Computed values

r²SCAN run on Ga4Al3P4As3 (space group Imm2) finished: harmonic average of the effective mass of holes over crystal directions = 0.283 mₑ, arithmetic mean of the Voigt and Reuss shear moduli = 51.02 GPa, polycrystalline Young's modulus (Hill) = 126.8 GPa, Hill-averaged Poisson ratio = 0.243, empirically predicted hardness HV = 7.705 GPa
GGA-PBEsol run on SnHgSe2 (space group I-42d) (remark: doubtful: the gap is so narrow that the bands may be inverted) finished: harmonic average of the effective mass of holes over crystal directions = 0.801 mₑ
rSCAN run on MgC2 (magnesium dicarbide) (space group P42/mnm), biaxially strained by +1.5% in the (110) plane (remark: doubtful) finished: harmonic average of the effective mass of holes over crystal directions = 1.532 mₑ
GGA-PBEsol run on Sr2LuBiO6 (space group C2/m), +1.6% biaxial strain parallel to (010), zero out-of-plane strain (remark: doubtful) finished: harmonic average of the effective mass of holes over crystal directions = 1.322 mₑ
GGA-PBEsol run on Ti3Si4C7 (space group R3m), biaxially strained by +1.6% in the (0001) plane (remark: doubtful) finished: harmonic average of the effective mass of holes over crystal directions = 0.778 mₑ
r²SCAN+D4 run on C5H10N2O7P2 (space group P-1), external pressure of 2 GPa finished: harmonic average of the effective mass of holes over crystal directions = 3.309 mₑ
TASK run on Bi2VAsO8 (space group I-4) finished: harmonic average of the effective mass of holes over crystal directions = 1.195 mₑ, optical transition energy (median) = 7.332 eV
GGA-PBEsol run on Ca3SnO5 (space group I4/mcm) finished: harmonic average of the effective mass of holes over crystal directions = 1.889 mₑ
r²SCAN run on In4AlP4Sb (space group Imm2) (remark: doubtful) finished: harmonic average of the effective mass of holes over crystal directions = 0.187 mₑ
AK13 run on ZrSn2PtS8 (space group P3m1) finished: harmonic average of the effective mass of holes over crystal directions = 1.956 mₑ
HSE06+D3 run on SBr3 (space group Cm) (remark: doubtful) finished: harmonic average of the effective mass of holes over crystal directions = 4.067 mₑ
r²SCAN run on RbInI4O12 (space group C2), +1% biaxial strain in the (001) plane (remark: doubtful) finished: harmonic average of the effective mass of holes over crystal directions = 3.002 mₑ